Calculated properties

| formula | symmetry | system | theory | remark | result |
|---|---|---|---|---|---|
| α-Al₂O₃ | R3̄c | point defect C_O, defect charge of +4 | r2SCAN meta-GGA | such values missed their lab check, which had only other elements; metastable, as the same atoms form a lower defect | Al 2p E_B(defective) − E_B(pristine) in the initial-state picture for an atom 2.0 Å from the defect centre 2.13 eV; Al 2p E_B(defective) − E_B(pristine) in the initial-state picture for an atom 2.1 Å from the defect centre 2.16 eV; Al 2p E_B(defective) − E_B(pristine) in the initial-state picture for an atom 2.2 Å from the defect centre 1.69 eV; Al 2p E_B(defective) − E_B(pristine) in the initial-state picture for an atom 2.8 Å from the defect centre 1.60 eV; Al 2p E_B(defective) − E_B(pristine) in the initial-state picture for an atom 3.1 Å from the defect centre 1.75 eV |
| zincblende AlAs | F4̄3m | V_As–Be_Al pair, defect charge of 0 | r2SCAN meta-GGA | such values missed their lab check, which had only other elements; one k-point can split like atoms by about 0.3 eV | initial-state chemical shift of the Al 2p binding energy with respect to the defect-free host, averaged over 3 atoms located 3.1 Å from the center of the defect 0.48 eV; initial-state chemical shift of the Al 2p binding energy with respect to the defect-free host, averaged over 3 atoms located 4.8 Å from the center of the defect -0.06 eV |
| wurtzite AlN | P6₃mc | Nᵢ–Sc_Al pair, defect charge of -1 | r2SCAN meta-GGA | such values missed their lab check, which had only other elements | Al 2p E_B(defective) − E_B(pristine) in the initial-state picture for an atom 2.4 Å from the defect centre -0.78 eV; Al 2p E_B(defective) − E_B(pristine) in the initial-state picture for an atom 2.5 Å from the defect centre -0.99 eV; Al 2p binding energy shift from the defect-free crystal in the initial-state approximation, for one atom 2.9 Å from the defect centre (lower value of 2 site types at this distance) -1.00 eV; Al 2p BE shift vs. defect-free bulk in the initial-state approximation (single atom 2.9 Å from the defect centre, higher-valued of 2 environments at this distance) -0.56 eV; Al 2p E_B(defective) − E_B(pristine) in the initial-state picture for an atom 3.6 Å from the defect centre -0.35 eV; Al 2p E_B(defective) − E_B(pristine) in the initial-state picture for an atom 3.8 Å from the defect centre -0.43 eV |